First-principles data

According to r²SCAN-D4//ωB97X-D3(BJ), the gas-phase dissociative electron attachment e⁻ + EtSH → C2H5⁻ + SH (parent molecule: ethanethiol) (remark: not checked against measurements) has a thermodynamic threshold (T = 0 K) of 3.32 eV.
According to B2GP-PLYP-D3(BJ)//ωB97X-D3(BJ), the gas-phase dissociative ionization e⁻ + ReOF → ReO + F⁺ + 2 e⁻ (remark: not checked against measurements; a ground state's spin is unsure; lacks the spin-orbit correction) has a thermodynamic threshold (T = 0 K) of 23.27 eV.
According to PBE0-D3(BJ)//ωB97X-D3(BJ), the gas-phase dissociative electron attachment e⁻ + thiophene → C4H3S⁻ (SMILES [c]1ccsc1) + H (remark: not checked against measurements) has a thermodynamic threshold (T = 0 K) of 3.39 eV.
According to PBE0-D3(BJ)//ωB97X-D3(BJ), the gas-phase reaction e + PtH → H⁺ + Pt + 2e (remark: not checked against measurements; a ground state's spin is unsure) has a thermodynamic threshold (T = 0 K) of 17.02 eV.